DFT results

Within HSE06 on r2SCAN geometries, an O atom (bonded to 1 In and 2 Ga; 2.45 Å from the defect) at interstitial H (charge +1; as a hydroxyl; nearest metals Zn at 2.3 Å, Zn at 2.4 Å, Ga at 2.4 Å, Ga at 2.5 Å and In at 3.0 Å) in a-InGaZnO (In:Ga:Zn = 2:3:1) (remark: such values missed their lab check; a learned potential made the glass) is found to have a quadrupole coupling C_Q of ¹⁷O of 4.37 MHz.
An O atom (bonded to 4 In at 2.14 to 2.32 Å) in amorphous form of In2O3 (quenched structure 5, no defects) was studied in r2SCAN with semicore states (remark: such values missed their lab check; a learned potential made the glass), where its quadrupole coupling C_Q of ¹⁷O equals -2.51 MHz.
Within HSE06 on r2SCAN geometries, an O atom (bonded to 2 Ga and 1 Zn; 3.49 Å from the defect) at interstitial H (charge -1; as H on metal; nearest metals Zn at 1.6 Å, Zn at 1.7 Å, Ga at 2.8 Å, Ga at 3.3 Å and Zn at 3.4 Å) in amorphous Ga-Zn oxide (Ga:Zn = 1:1) (remark: such values missed their lab check; a learned potential made the glass; usually not the lowest form at this charge; includes a lasting rearrangement of the glass) is found to have a quadrupole coupling C_Q of ¹⁷O of 4.83 MHz.
Within HSE06 on r2SCAN geometries, an O atom (bonded to 3 Ga; 3.59 Å from the defect) at an O vacancy holding two H (charge 0; as two H on metals; the missing O was bonded to 3 Ga; nearest metals Ga at 1.7 Å, Ga at 1.9 Å, Ga at 2.0 Å, Ga at 3.2 Å and Zn at 3.2 Å) in amorphous gallium-zinc oxide (5:1 Ga:Zn) (remark: such values missed their lab check; a learned potential made the glass; includes a lasting rearrangement of the glass) is found to have a quadrupole coupling C_Q of ¹⁷O of 5.64 MHz.
Within r2SCAN with semicore states, an O atom (bonded to 3 Ga at 1.78 to 2.00 Å) in amorphous form of Ga2O3 (quenched structure 8, no defects) (remark: such values missed their lab check; a learned potential made the glass; the sign means little, as η is near 1) is found to have a quadrupole coupling C_Q of ¹⁷O of 4.94 MHz.
Within HSE06 on r2SCAN geometries, an O atom (bonded to 2 In and 2 Zn; 3.18 Å from the defect) at an O vacancy with one H 3.8 Å away (charge -1; as H on metal; the missing O was bonded to 1 In, 1 Ga and 2 Zn; the metals nearest to the vacant site are Zn at 1.6 Å, In at 1.6 Å, Zn at 2.1 Å, Zn at 2.4 Å and Ga at 2.9 Å) in amorphous In-Ga-Zn oxide (In:Ga:Zn = 1:1:4) (remark: such values missed their lab check; a learned potential made the glass; it may ionize in a larger cell; metals trap two of the electrons, and in HSE06 such forms are almost never as stable as charge +1) is found to have a quadrupole coupling C_Q of ¹⁷O of 4.88 MHz.
An O atom (bonded to 1 In and 2 Ga; 3.60 Å from the defect) at an O vacancy with one H 2.2 Å away (charge -1; as H on metal; the missing O was bonded to 3 Ga; the metals nearest to the vacant site are Ga at 1.6 Å, Ga at 1.6 Å, Ga at 2.5 Å, Ga at 3.2 Å and Ga at 3.3 Å) in amorphous In-Ga-Zn oxide (In:Ga:Zn = 1:3:2) was studied in DFT (r2SCAN) (remark: such values missed their lab check; a learned potential made the glass; metals trap two of the electrons, and in HSE06 such forms are almost never as stable as charge +1), where its quadrupole coupling C_Q of ¹⁷O equals 5.06 MHz and its field-gradient asymmetry η equals 0.43.
An O atom (bonded to 4 In; 3.97 Å from the defect) at an O vacancy holding two H (charge 0; as two H on metals; the missing O was bonded to 4 In; nearest metals In at 2.2 Å, In at 2.2 Å, In at 2.3 Å, In at 2.4 Å and Ga at 3.7 Å) in amorphous indium-gallium oxide (2:1 In:Ga) was studied in DFT (r2SCAN) (remark: such values missed their lab check; a learned potential made the glass; the sign means little, as η is near 1), where its quadrupole coupling C_Q of ¹⁷O equals -3.18 MHz and its field-gradient asymmetry η equals 0.92.
An O atom (bonded to 1 In and 2 Ga; 3.32 Å from the defect) at an O vacancy (charge 0; the missing O was bonded to 1 In and 2 Ga; nearest metals Ga at 1.6 Å, In at 1.7 Å, Ga at 1.9 Å, Ga at 3.0 Å and Ga at 3.4 Å) in amorphous indium-gallium oxide (1:2 In:Ga) was studied in DFT (r2SCAN) (remark: such values missed their lab check; a learned potential made the glass), where its quadrupole coupling C_Q of ¹⁷O equals 5.34 MHz and its field-gradient asymmetry η equals 0.06.
An O atom (bonded to 1 Ga and 3 Zn at 1.85 to 2.20 Å) in amorphous gallium-zinc oxide (1:2 Ga:Zn) (quenched structure 6, no defects) was studied in r2SCAN with semicore states (remark: such values missed their lab check; a learned potential made the glass), where its quadrupole coupling C_Q of ¹⁷O equals -2.83 MHz.
An O atom (bonded to 3 Ga at 1.85 to 1.91 Å) in a-InGaZnO (In:Ga:Zn = 1:4:1) (quenched structure 8, no defects) was studied in r2SCAN with semicore states (remark: such values missed their lab check; a learned potential made the glass), where its quadrupole coupling C_Q of ¹⁷O equals 4.73 MHz.
Within r2SCAN with semicore states, an O atom (bonded to 3 In and 1 Zn at 2.10 to 2.20 Å) in amorphous indium-zinc oxide (2:1 In:Zn) (quenched structure 6, no defects) (remark: such values missed their lab check; a learned potential made the glass) is found to have a quadrupole coupling C_Q of ¹⁷O of -2.14 MHz.
Within r2SCAN with semicore states, an O atom (bonded to 1 In, 2 Ga and 1 Zn at 1.92 to 2.35 Å) in a-InGaZnO (In:Ga:Zn = 2:1:2) (quenched structure 5, no defects) (remark: such values missed their lab check; a learned potential made the glass) is found to have a quadrupole coupling C_Q of ¹⁷O of 2.43 MHz.
Within LAK on r2SCAN geometries, an O atom (bonded to 3 In and 1 Ga; 2.69 Å from the defect) at an O vacancy holding one H (charge -1; as H on metal; the missing O was bonded to 2 In and 2 Ga; nearest metals Ga at 1.8 Å, In at 2.3 Å, In at 2.6 Å, Ga at 3.4 Å and Ga at 3.5 Å) in amorphous indium-gallium oxide (3:1 In:Ga) (remark: such values missed their lab check; a learned potential made the glass; the structure isn't a minimum in HSE06; it may ionize in a larger cell; metals trap two of the electrons, and in HSE06 such forms are almost never as stable as charge +1; includes a lasting rearrangement of the glass) is found to have a quadrupole coupling C_Q of ¹⁷O of -4.07 MHz.
Within LAK on r2SCAN geometries, an O atom (bonded to 2 In and 2 Zn at 1.99 to 2.22 Å) in a-InGaZnO (In:Ga:Zn = 2:1:3) (quenched structure 3, no defects) (remark: such values missed their lab check; a learned potential made the glass) is found to have a quadrupole coupling C_Q of ¹⁷O of -3.47 MHz.
An O atom (bonded to 1 In and 2 Ga at 1.84 to 2.19 Å) in amorphous indium-gallium oxide (1:5 In:Ga) (quenched structure 4, no defects) was studied in LAK on r2SCAN geometries (remark: such values missed their lab check; a learned potential made the glass), where its quadrupole coupling C_Q of ¹⁷O equals 6.09 MHz.
An O atom (bonded to 1 In, 1 Ga and 2 Zn; 3.21 Å from the defect) at an O vacancy holding one H (charge -1; as H on metal; the missing O was bonded to 1 In, 1 Ga and 2 Zn; nearest metals Ga at 2.0 Å, Zn at 2.1 Å, Zn at 2.1 Å, In at 2.5 Å and Ga at 3.3 Å) in a-InGaZnO (In:Ga:Zn = 3:1:2) was studied in DFT (r2SCAN) (remark: such values missed their lab check; a learned potential made the glass; it may ionize in a larger cell; metals trap two of the electrons, and in HSE06 such forms are almost never as stable as charge +1), where its quadrupole coupling C_Q of ¹⁷O equals -2.49 MHz and its field-gradient asymmetry η equals 0.28.
Within LAK on r2SCAN geometries, an O atom (bonded to 4 Zn at 1.94 to 1.99 Å) in amorphous gallium-zinc oxide (1:5 Ga:Zn) (quenched structure 7, no defects) (remark: such values missed their lab check; a learned potential made the glass) is found to have a quadrupole coupling C_Q of ¹⁷O of 2.06 MHz.
An O atom (bonded to 2 Ga and 2 Zn; 3.38 Å from the defect) at an O vacancy (charge +2; the missing O was bonded to 2 Ga and 1 Zn; nearest metals Ga at 1.6 Å, Ga at 2.0 Å, Zn at 2.4 Å, Ga at 3.3 Å and Zn at 3.3 Å) in a-InGaZnO (In:Ga:Zn = 1:3:6) was studied in LAK on r2SCAN geometries (remark: such values missed their lab check; a learned potential made the glass; includes a lasting rearrangement of the glass), where its quadrupole coupling C_Q of ¹⁷O equals 1.51 MHz.
An O atom (bonded to 3 In; 3.53 Å from the defect) at interstitial H (charge -1; as H on metal; nearest metals Zn at 1.6 Å, In at 2.0 Å, In at 3.3 Å, In at 3.3 Å and Zn at 3.4 Å) in a-InGaZnO (In:Ga:Zn = 5:1:6) was studied in HSE06 on r2SCAN geometries (remark: such values missed their lab check; a learned potential made the glass; usually not the lowest form at this charge), where its quadrupole coupling C_Q of ¹⁷O equals 5.62 MHz.
Within HSE06 on r2SCAN geometries, an O atom (bonded to 3 In and 1 Zn; 3.56 Å from the defect) at interstitial H (charge +1; as a hydroxyl; nearest metals In at 2.6 Å, In at 2.7 Å, In at 2.8 Å, Zn at 3.0 Å and In at 3.1 Å) in amorphous indium-zinc oxide (1:1 In:Zn) (remark: such values missed their lab check; a learned potential made the glass) is found to have a quadrupole coupling C_Q of ¹⁷O of -2.07 MHz.
Within LAK on r2SCAN geometries, an O atom (bonded to 3 In and 1 Zn; 3.44 Å from the defect) at interstitial H (charge -1; as H on metal; nearest metals Zn at 1.6 Å, Zn at 1.8 Å, Zn at 2.5 Å, In at 2.9 Å and Zn at 3.3 Å) in amorphous indium-zinc oxide (1:2 In:Zn) (remark: such values missed their lab check; a learned potential made the glass; usually not the lowest form at this charge) is found to have a quadrupole coupling C_Q of ¹⁷O of 1.43 MHz.
Within DFT (r2SCAN), an O atom (bonded to 2 Ga and 1 Zn; 2.99 Å from the defect) at an O vacancy holding one H (charge -1; as H on metal; the missing O was bonded to 3 Ga; nearest metals Ga at 1.6 Å, Ga at 1.7 Å, Ga at 2.2 Å, Zn at 3.3 Å and Ga at 3.5 Å) in amorphous gallium-zinc oxide (2:1 Ga:Zn) (remark: such values missed their lab check; a learned potential made the glass; metals trap two of the electrons) is found to have a quadrupole coupling C_Q of ¹⁷O of 4.57 MHz and a field-gradient asymmetry η of 0.61.
Within DFT (r2SCAN), an O atom (bonded to 2 Ga and 2 Zn; 2.84 Å from the defect) at an O vacancy holding one H (charge +1; as H on metal; the missing O was bonded to 1 In and 2 Ga; nearest metals Ga at 1.9 Å, In at 2.1 Å, Ga at 2.4 Å, Zn at 2.8 Å and In at 3.6 Å) in a-InGaZnO (In:Ga:Zn = 1:2:1) (remark: such values missed their lab check; a learned potential made the glass) is found to have a quadrupole coupling C_Q of ¹⁷O of -1.39 MHz and a field-gradient asymmetry η of 0.78.